First-principles data

r2SCAN-D4//ωB97X-D3(BJ) predicts that the gas-phase dissociative ionization e⁻ + SnMeI → SnMe⁺ + I + 2 e⁻ (remark: not checked against measurements) has a thermochemical onset at 0 K of 9.71 eV.
r2SCAN + a Boltzmann size-effect model predicts that LuRh3B2 in P6/mmm ((11-20) top surface, current along [0001], single crystal with fully diffuse surfaces) (remark: not checked against measurements; its bulk resistivity comes from a calculation that missed its lab check) has an electrical resistivity at T = 295 K for a square cross-section interconnect line with 5 nm width of 21.7 μΩ cm, an electrical resistivity at T = 295 K for a square cross-section interconnect line with 10 nm width of 18.8 μΩ cm and an electrical resistivity at T = 295 K for a square cross-section interconnect line with 20 nm width of 17.3 μΩ cm.
rev-vdW-DF2 predicts that the band of the symmetric C-H stretch of CH3 bonded to Si (one mode per cell) at the reacting site after the step O-H* + SiMe2(NMe2)2 → O-SiMe(NMe2)2* + CH4 on OH-terminated amorphous SiO2 (4.1 OH nm⁻²) (slab model with a cell area of 1.5 nm²) (remark: such values missed their lab check in r2SCAN+rVV10; one small patch, and a learned potential made the glass; the product may have lower forms) has a harmonic frequency ω of 2943 cm-1.
r2SCAN+rVV10 gives the reaction Zr-O + H2O → Zr-OH + H-O of one molecule with one Zr-O bond in amorphous-phase Zr2Al2O7 (at one 2.28 Å bond picked as typical, with the attacked Zr bonded to 8 O, and the leaving O to 2 Al and 2 Zr at angles of 99°, 102° and 135° to the bond, with the molecule beside it, before it reacts) (remark: a learned potential made the glass; other bonds change too) a net atomic charge on the attacked Zr (Bader) of 2.67 e, a Bader effective charge of the departing O atom of -1.54 e, a net atomic charge of the molecule's O from Bader analysis of -1.40 e and a Bader charge on the transferred H atom of 0.64 e.
harmonic transition-state theory on r2SCAN+rVV10//rev-vdW-DF2 gives the surface reaction CH3CH_ads → CH3_ads + CH_ads on Mo5Si3(110), Si termination (remark: the same calculation in rev-vdW-DF2 missed its lab check on barriers) a log10 of the forward rate coefficient in s⁻¹ at 200 °C of -5.1, a log10 of the forward rate coefficient in s⁻¹ at 300 °C of -1.9, a log10 of the forward rate coefficient in s⁻¹ at 400 °C of 0.4 and a log10 of the reverse rate constant in s⁻¹ at 300 °C, per site at unit coverages of -4.0.
r2SCAN meta-GGA gives a Ga atom (bonded to 4 O; 3.64 Å from the defect) at an O vacancy holding one H (charge +1; as H on metal; the missing O was bonded to 2 In and 2 Zn; nearest metals Zn at 1.7 Å, Zn at 2.0 Å, In at 2.1 Å, In at 3.0 Å and In at 3.5 Å) in non-crystalline InGaZnO4 formed by cooling at 270 kelvin per picosecond (remark: not checked against measurements; a learned potential made the glass; without the cell's charged background, about 0.2 eV higher per unit of positive charge; with the core hole its sign may differ) an initial-state Ga 1s core-level shift (CLS) from the mean Ga binding energy in the defect-free film of -0.14 eV and an initial-state Ga 1s core-level shift (CLS) from the same atom's binding energy in the pristine structure of 0.00 eV.
r2SCAN+rVV10 gives the reaction MoO2Cl* + H2 → (MoO2Cl·H2)* (with its H-H bond parted) on amorphous MoO3 with 4.1 OH per nm² (a model of molybdenum's native oxide), carrying the product of O-H* + MoO2Cl2 → O-MoO2Cl* + HCl (1.46 nm² cell) (remark: not checked against measurements; a structure isn't fully relaxed; one patch of a glass that a learned potential made; the path was followed in a higher electronic state; the precursor's own reaction is doubtful) an ETS − EIS, with the adsorbed state as initial state (IS) of 1.69 eV and a transition-state energy relative to the separated reactants of 1.65 eV.
r2SCAN ΔSCF gives an O atom (neighbours Ga at 1.84 Å (which has 3 O), Zn at 1.96 Å (4 O), In at 2.07 Å (6 O); 3.0 Å from the defect) at an O vacancy (charge 0; the missing O was bonded to 1 Ga and 2 Zn; nearest metals Zn at 1.5 Å, Ga at 1.6 Å, Zn at 1.8 Å, Zn at 3.4 Å and In at 3.6 Å) in amorphous mixed oxide of indium, gallium and zinc in the atomic proportions 1:1:4 (remark: not checked against measurements; a learned potential made the glass) an O 1s chemical shift in binding energy, referenced to the average of all O sites in the defect-free film of -0.54 eV.
ωB97M-V/SMD//B3LYP-D4 gives the transition state in the aqueous oxidation of the Si-Si bond of Si(SiH3)(OH)2-SiH3 (a cluster model of silicon) by H2SO5 (3 further explicit waters, etchant at 1 mol/L, its parts already together, one-step oxidation; at this point: 2 Si-O bonds form, Si-Si breaks, O-O breaks and H transfer) a bond order (Wiberg) of the Si–Si linkage to the departing fragment of 0.71, a charge of the central Si in Knizia's intrinsic atomic orbital scheme of 1.11 e, an intrinsic atomic orbital (IAO) charge of the departing silicon of 0.44 e and a forming-bond Si–O Wiberg index of 0.11.
PBEsol ΔSCF on HSE06 geometries predicts that an O atom (bonded to 2 Ga at 1.84 to 1.88 Å and 1 In at 2.07 Å; 4.5 Å from the defect's centre; 4.3 Å into the amorphous InGaZnO4 from the interface) at an O vacancy (charge +2; 6.5 Å into the amorphous InGaZnO4 from the interface) in a stack of a-HfO2 on a-InGaZnO4 (remark: atoms' shifts narrowly missed their lab check; one small model of the interface) has an EB(O 1s, with defect) − EB(O 1s, same atom without defect) of 0.43 eV, a contribution of initial-state effects to the oxygen 1s XPS shift compared with the same atom without the defect of 0.12 eV and a final-state (screening) contribution to the O 1s binding energy shift relative to the same atom in the defect-free structure of 0.31 eV.
r2SCAN meta-GGA predicts that SiC in P63mc (4H, uniaxial tensile stress along [2-1-10]) has a length of the most stretched Si–C bond at 27.5% tensile strain of 2.179 Å, a length of the most stretched Si–C bond at 30% tensile strain of 2.207 Å, a length of the most stretched Si–C bond at 32.5% tensile strain of 2.233 Å, a length of the most stretched Si–C bond at 35% tensile strain of 2.260 Å and a length of the most stretched Si–C bond at 37.5% tensile strain of 2.287 Å.
rev-vdW-DF2 gives an adlayer of MoCp on Mo/Si-terminated tetragonal MoSi2(110) (periodic surface cell of 1.25 square nanometres) (remark: not checked against measurements; at best metastable in rev-vdW-DF2) an E_f per adsorbate at 4.0 nm⁻² (average, referenced to Mo(s), CH4(g) and H2(g)) of 5.36 eV.
r2SCAN+rVV10 gives the removal of one surface atom as TiCl4(g) on rearranged form of bare C54-TiSi2(001), after adsorbing 7.7 Cl per nm² (in-plane supercell area: 1.57 nm2) (remark: not checked against measurements; a rebuilt layer, which a real surface needn't reach; an upper bound) a lowest-energy removal cost among the sites examined, any ligands taken off the surface of 0.96 eV.
r2SCAN-D4//ωB97X-D3(BJ) gives the gas-phase dissociative electron attachment e⁻ + AlMe(vinyl) → AlMe + C2H3⁻ (remark: not checked against measurements) a thermochemical onset at 0 K of 1.88 eV.
DFT-LDA predicts that barium-doped ZrO2 in the polar Pca2_1 phase, Ba on 3.12% of cation sites with compensating V_O on 1.56% of O sites ((001) film, εxx = εyy = -1%, single SQS cell (Zr31BaO63)) (remark: not checked against measurements) has a lattice parameter a of 5.180 Å, a b of 4.967 Å and a lattice parameter c of 5.092 Å.
ωB97M-V/SMD//B3LYP-D4 predicts that Si-Cl bond breaking in SiCl2(OH)-Cl (etch species: HF2⁻, solvent: water) (3 additional explicit water molecules, 1 M etchant, associative mechanism) (remark: this method missed its lab check) has a free energy of the pre-reaction complex with respect to the isolated reactants at 25 °C of 22.3 kJ mol⁻¹, a Gibbs free energy difference ΔG at 25 °C of transition state 1 (Si-F formation accompanied by H transfer) with respect to the sum of the isolated reactants of 30.5 kJ mol⁻¹, a free energy ΔG of the reaction intermediate referenced to infinitely separated reactants (adduct, 25 °C) of -25.0 kJ mol⁻¹, a G_rel(TS2) at 25 °C (Si–Cl bond rupture, isolated reactants = 0) of -15.2 kJ mol⁻¹ and a relative free energy of the product complex (PC) at 25 °C, with the sum of the isolated reactants set to zero of -76.5 kJ mol⁻¹.
DFT-LDA gives (Al, Ta) co-doped rutile TiO2 with 1 Al and 1 Ta on Ti sites in 8 formula units (lowest-energy ordering identified, epitaxial (110) film strained biaxially by +2%, P1, parent rutile axes with a ≤ b) (remark: the same calculation in PBEsol on the r2SCAN+rVV10 structure missed its lab check; for one orientation of the dopants) an optical dielectric constant ε_opt (E ∥ a) of 6.51, a high-frequency dielectric constant along b of 6.51 and an ε∞ along c of 7.54.
DFT (PBEsol) gives Ga-doped wurtzite Al0.67Sc0.33N with Ga on 8.33% of cation sites ((0001) film, εxx = εyy = +2%, single SQS cell (Al28Sc16Ga4N48)) (remark: the same calculation in r2SCAN+rVV10 missed its lab check) an optical dielectric constant normal to the c-axis of 5.56 and an ε∞,∥ of 5.94.
LAK on r2SCAN geometries predicts that an O atom (bonded to 2 In and 2 Zn; 3.18 Å from the defect) at an O vacancy (charge 0; the missing O was bonded to 2 In and 2 Zn; nearest metals Zn at 1.6 Å, In at 1.9 Å, In at 2.2 Å, Zn at 2.4 Å and In at 3.5 Å) in amorphous mixed oxide of indium, gallium and zinc in the atomic proportions 2:1:1 (remark: such values missed their lab check; a learned potential made the glass) has an oxygen-17 quadrupolar coupling C_Q of -1.66 MHz.
HSE06 hybrid DFT predicts that a chlorine interstitial defect in 2H-WSe2 (chemical potentials referenced to the elemental phases) (remark: a lower state may be missing; not checked against measurements) has a formation energy with the Fermi level at midgap of 2.29 eV, an equilibrium charge state for a mid-gap Fermi level of -1 e, a formation energy at the VBM for charge state +1 of 2.71 eV and a formation energy at the VBM for charge state -1 of 3.05 eV.
HSE06 on r2SCAN geometries predicts that an In atom (with a share of the trapped electrons; neighbours O at 2.11, 2.22, 2.23 and 2.41 Å; nearest metal In at 2.84 Å; 5.45 Å from the defect) at interstitial H (charge -1; as a hydroxyl; nearest metals Ga at 2.4 Å, In at 2.6 Å, Zn at 2.7 Å, In at 2.7 Å and In at 2.9 Å) in amorphous In-Ga-Zn oxide (In:Ga:Zn = 3:1:2) (remark: such values missed their lab check, which had only other elements; a learned potential made the glass; metals trap two of the electrons, and in HSE06 such forms are almost never as stable as charge +1; includes a lasting rearrangement of the glass) has a ¹¹⁵In quadrupole coupling C_Q (eQV_zz/h) of -349 MHz and an electric-field-gradient (EFG) asymmetry η of 0.31.
r2SCAN+rVV10 gives the reaction HF(g) → F(surface) + 1/2 H2(g) on Si(100) slab with F surface coverage of 10.2 atoms per square nanometre, built from the bare p(2×2) surface with buckled dimers (in-plane supercell area: 1.18 nm2) (remark: this method missed its lab check on metals; a rebuilt layer, which a real surface needn't reach) an average reaction energy from zero to this coverage of -1.86 eV.
r2SCAN+rVV10 on rescaled r2SCAN geometries predicts that H trapped at a vacancy of Al in IrAl in Pm-3m (H next to 2 Ir, including the vacancy's formation, H taken from H2 gas, removed Al referred to the pure element) (remark: not checked against measurements; the real crystal is probably full of vacancies, unlike this ideal one) has a dissolution energy neglecting zero-point vibrations of 2.15 eV and a solution energy including r2SCAN zero-point energy of 2.19 eV.
ωB97M-V/SMD//B3LYP-D4 with no outer waters predicts that [Ga(H3SiO4)(H2O)5]²⁺(aq) (octahedral, singlet, ligand bound by 1 O, protonated at O ×3; ligand, in any protonation state: silicate) has an IAO charge on Ga of 1.38 e, a H3SiO4 ligand group charge from intrinsic atomic orbital analysis of -0.47 e, an average net charge per water ligand from IAO population analysis of 0.22 e and a most positive IAO partial charge among the hydrogen atoms of 0.454 e.
rev-vdW-DF2 gives cyclo[CH2CHCHCHCHCH] adsorbed on Ru(0001) precovered with 9.8 O per nm² (periodic surface cell of 1.02 square nanometres) (remark: this method missed its lab check on clean surfaces; an adsorbed state may be short-lived) a formation energy ΔEf with respect to gaseous CH4 and H2 of 5.00 eV and a change in adsorption energy relative to the clean surface (positive = weaker binding) of 1.08 eV.
transition-state theory on r2SCAN+rVV10 (no better than guessing on published processes) predicts that the initial uptake of (cyclopentadienyl)tris(dimethylamido)hafnium after the inhibitor iodoethane (100 Pa; a full layer wherever it stays) on pristine Ru(0001) compared to a-HfO2 with a surface OH density of 6.7 per nm² (precursor pressure of 10 Pa) (remark: this method missed its lab check on sticking probabilities; first steps on ideal surfaces, not a film's selectivity; one patch of a glass that a learned potential made; this approach missed its lab check on selectivity; uptake on HfO2 is rough; uptake on Ru(0001) may be too high) has a log10(R_Ru(0001)/R_HfO2) for uptake at 150 °C of -8.0, a log10(R_Ru(0001)/R_HfO2) for uptake at 250 °C of 0.3 and a log10(R_Ru(0001)/R_HfO2) for uptake at 350 °C of 0.3.
ωB97M-V//ωB97X-D3(BJ) gives the reaction of MoCl4 with N2H4 to form Mo(NH2NH)Cl3 and HCl in the gas phase (remark: this method missed its lab check on activation energies; the saddle lies below the separated products) an activation enthalpy ΔH‡ at 298 K for the triplet pathway from isolated reactants of -29.0 kJ mol⁻¹.
r2SCAN meta-GGA gives an ordered alloy with B on 1 of 6 Al sites in AlN in P63mc (wurtzite structure, neutral Al5BN6 cell of symmetry P31m, in tension along [0001], other stresses relaxed) a true tensile stress at 1% strain of 3.82 GPa, a true tensile stress at 2.5% strain of 9.68 GPa, a true tensile stress at 5% strain of 19.0 GPa, a true tensile stress at 6.2% strain of 23.1 GPa, a true tensile stress at 7.5% strain of 26.6 GPa and a true tensile stress at 8.1% strain of 27.9 GPa.
scalar-relativistic MP2 gives an isolated pair of neutral Ge and Sb atoms (lowest electronic state found, head-on collision, by centre-of-mass energy) (remark: not checked against measurements) a closest-approach distance at 1 eV of 1.869 Å, a closest-approach distance at 3 eV of 1.782 Å, a closest-approach distance at 10 eV of 1.614 Å, a closest-approach distance at 30 eV of 1.394 Å, a closest-approach distance at 100 eV of 1.125 Å and a closest-approach distance at 300 eV of 0.895 Å.
HSE06 (partly with r2SCAN force constants) + T-matrix and Boltzmann transport gives sulfur at the oxygen position in wurtzite BeO (neutral, defect concentration 1 × 10²⁰ cm⁻³) (remark: the same calculation in r2SCAN missed its lab check) a mean defect-induced phonon scattering rate at 3 THz of 0.38 ns⁻¹, a mean defect-induced phonon scattering rate at 4 THz of 1.5 ns⁻¹, a mean defect-induced phonon scattering rate at 6 THz of 16 ns⁻¹, a mean defect-induced phonon scattering rate at 8 THz of 120 ns⁻¹, a mean defect-induced phonon scattering rate at 12 THz of 78 ns⁻¹ and a mean defect-induced phonon scattering rate at 16 THz of 73 ns⁻¹.
ωB97M-V/SMD//B3LYP-D4 with 12 explicit outer waters gives the ionization of [In(C2H7O7P2)(H2O)4]²⁺ in water to H⁺ and the conjugate base [In(C2H6O7P2)(H2O)4]⁺ (ligand, in any protonation state: 1-hydroxyethane-1,1-diphosphonate) (remark: this method missed its lab check; the method's mean absolute error on like measurements is 1.6 log units) an acid dissociation constant (pKa) at 25 °C of -0.9 and a standard Gibbs free energy of reaction at 25 °C of -5.0 kJ mol⁻¹.
r2SCAN meta-GGA gives Cu substituting for Sc at the Σ11 (113)[1-10] symmetric tilt grain boundary in L12 Al3Sc (one solute atom per 1.11 nm²) (remark: not checked against measurements) a free-surface minus interface segregation energy per solute atom (Rice-Wang, negative = embrittling), with the most stable site on either fracture surface of -0.18 eV, a change in ideal work of separation per area, solute in its most stable free-surface site on either side of -0.03 J m-2 and a free-surface segregation energy ΔE_seg^FS in Al3Sc, relative to the solute on a substitutional bulk site, for the most stable site on either fracture surface (negative = segregation favored) of -1.30 eV.